r²SCAN+SOC run on SrHfIr₂Al in I4̄m2 finished: density of states within about 0.4 eV of the Fermi level = 0.497 states/eV per atom
DFT-PBEsol run on ZrInAl₂ in I4̄m2 finished: density of states within about 0.4 eV of the Fermi level = 0.359 states/eV per atom
r²SCAN-L run on Ti₃Ta₂NbRu₆ in I4/mmm, neutral tantalum-on-titanium antisite defect (site 1 of 2), 24 atoms per supercell finished: density of states within about 0.4 eV of the Fermi level = 1.180 states/eV per atom
TM run on Ta₂N in P3̄1m finished: density of states within about 0.4 eV of the Fermi level = 0.367 states/eV per atom